## CaSnF6 (space group R-3)
DFT-r2SCAN results
electron mass (in the ab plane): 0.77 m_e
electron mass (along c): 0.75 m_e